First-principles data

| Formula | Space group | Method | Volume [Å³/atom] |
|---|---|---|---|
| Ba2SbTaO6 | P4/mmm | MACE-MPA-0 (machine-learned potential) | 15.6 |